{"compound": "Ba3SiSeS3O", "space_group": "R3m", "method": "PBEsol", "static dielectric constant": 13}